Q: What does rev-vdW-DF2 give for Al(C2H5)F adsorbed on Al/Co-terminated CoAl(110)?
A: The shortest bond from adsorbate Al to surface Co is 2.47 Å, the shortest bond from adsorbate Al to surface Al is 2.69 Å, the shortest bond from adsorbate F to surface Al is 1.96 Å, the Al-C bond length within the adsorbate is 1.97 Å, the C-H bond length within the adsorbate is 1.10 Å and the C-C bond length within the adsorbate is 1.53 Å.

Q: What does rev-vdW-DF2 give for the adsorbed acetylacetonato complex AlH(acac) on Co(0001) (acac: acetylacetonate)?
A: The shortest bond from adsorbate Al to surface Co is 2.32 Å, the shortest bond from adsorbate H to surface Co is 1.59 Å, the longest C-C bond length within the adsorbate is 1.49 Å, the Al-O bond length within the adsorbate is 1.83 Å, the C-O bond length within the adsorbate is 1.30 Å and the Al-H bond length within the adsorbate is 1.83 Å.